Calculations on the reaction CHOH* → CH* + OH* on Hf/N-terminated HfN(100) with harmonic transition-state theory on optB88-vdW//rev-vdW-DF2 (remark: the same calculation in rev-vdW-DF2 missed its lab check on barriers) yield a log10 of the forward rate constant in s⁻¹ (200 °C) of 7.5, a log10 of the forward rate constant in s⁻¹ (300 °C) of 8.3, a log10 of the forward rate constant in s⁻¹ (400 °C) of 8.9 and a log10 of the backward rate constant in s⁻¹ (300 °C, per site at unit coverages) of -5.9.
Calculations on AlAs (space group F-43m) (in compression along [111], other stresses relaxed) with RPBE (remark: not checked against measurements; in r2SCAN an instability sets in before the peak) yield an ideal compressive strength (first peak of the true stress) of 20.7 GPa and an engineering compressive strain at the peak stress of 22 %.
Calculations on a Ga atom (bonded to 4 O at 1.82 to 1.89 Å) (the lower in coupling of 2 such) in amorphous GaZnO_x (Ga/Zn = 1/5) (defect-free, melt-quenched sample 5) with r2SCAN with semicore states (remark: such values missed their lab check; a learned potential made the glass) yield a quadrupole coupling C_Q of ⁷¹Ga of -14.0 MHz.
Calculations on an F atom (bonded to Xe) of intact adsorbed XeF2 on bare (1̄11) surface of monoclinic HfO₂ (surface concentration Γ = 0.76 nm⁻²) with PBEsol ΔSCF on r2SCAN+rVV10 geometries (remark: its lab check passed, but had no case like this; at best metastable, as a reacted form is lower; less sure, as electrons probably drifted into a level that the hole pulls down) yield a core-level F 1s binding energy (from the vacuum level of the adsorbate-free surface, calibrated to one measured line) of 690.51 eV.
Calculations on the aqueous Si-N bond-breaking etch reaction between two HF molecules and the Si(NH₂)₂(OH)-N(SiH₃)₂ cluster model of SiN_x (microsolvated by 3 additional H2O, c(preassociated etchant) = 1 mol/L, associative path) with PBE0-D3(BJ)/SMD//B3LYP-D4 (remark: this method missed its lab check; the change with temperature is unreliable; probably overstates the barrier, as another protonated group would leave first; ωB97M-V's Si-N barriers are far below those from measured etch rates) yield a log10 of the Eyring rate per bond in s⁻¹ (80 °C, 1 mol/L of preassociated etchant) of 2.3.
With r2SCAN with a full core hole, we obtain for an O atom (neighbours Ga at 1.89 Å (which has 4 O), Ga at 1.93 Å (4 O), Ga at 2.07 Å (4 O); 3.15 Å from the defect) at an O vacancy (charge +2; the missing O was bonded to 2 Ga and 2 Zn; nearest metals Ga at 2.2 Å, Ga at 2.4 Å, Zn at 2.5 Å, Zn at 2.8 Å and Ga at 3.4 Å) in amorphous Ga-Zn oxide (Ga:Zn = 5:1) (remark: such values missed their lab check; a learned potential made the glass) a shift of the onset of the O K-edge absorption (relative to the same atom without the defect) of 0.12 eV and a shift of the centroid of the O K-edge absorption (relative to the same atom without the defect) of 0.15 eV.
With PBE0-D3(BJ)/SMD//B3LYP-D4 with 12 explicit outer waters, we obtain for the aqueous equilibrium [Fe(C2O4)(H2O)4] ⇌ [Fe(C2O4)(OH)(H2O)3]⁻ + H⁺ (ligand, in any protonation state: oxalate) (remark: the same calculation in ωB97M-V/SMD missed its lab check; the method's mean absolute error on like measurements is 2.2 log units) a pKa at 25 °C of 6.1.
With r2SCAN on HSE06 geometries, we obtain for a substitutional Zn impurity at the Ga site adjacent to a substitutional Fe impurity at the Ga site in monoclinic Ga₂O₃ (charge 0, spin 2, on the Ga site with 4 O at a mean 1.84 Å and the Ga site with 6 O at a mean 2.00 Å, about C1 symmetry, nucleus: O with 3 Ga at 1.88 to 2.12 Å and 1 Fe at 1.99 Å, 1.99 Å from the atom with the most spin) (remark: in a test radical the isotropic part was over 25% off the all-electron value) an isotropic ¹⁷O hyperfine coupling a of -9.57 MHz and an axial ¹⁷O hyperfine coupling b (A∥ = a + 2b) of -1.58 MHz.